Simulation summary

Within LDA, a (110)-oriented film of Sr5MgIn4 (around 9 Å in thickness) is found to have an E_vac − E_F of 3.4 eV. A (010) film of KLi2Sb (about 14 Å thick (on the ordered crystal's own axes), with Na for the outermost Li) was studied in HISS+SOC, where its calculated lowest direct band-gap energy E_dir equals 1.009 eV. Within r2SCAN, a neutral Ga-site vacancy (V_{Ga}) (next to 3 N and 1 P) in Ga6N2P3As in #156 (48-site supercell, all Δμ = 0 relative to the elemental phases) (remark: doubtful) is found to have a defect formation enthalpy ΔH_f of 3.8 eV. Within HISS, the (010) surface of W2Mo2Co in #8 (4.7 Å thick film) is found to have a calculated band gap E_g of 0.0 eV.